| compound | case | functional | remark | total energy of the O–H configuration with two electrons trapped nearby minus that of the hydride, both at charge -1 [eV] |
|---|---|---|---|---|
| H_i in a-In-Hf-O (In:Hf = 5:1) | mean of the values at the individual sites | HISS | a learned potential made the glass; not checked against measurements; some of its traps are shallow in r2SCAN, and may ionise in a larger cell | -0.30 |
| H_i in a-In-Ge-O (In:Ge = 5:1) | mean of the values at the individual sites | HISS | a learned potential made the glass; not checked against measurements; some of its traps are shallow in r2SCAN, and may ionise in a larger cell | -0.61 |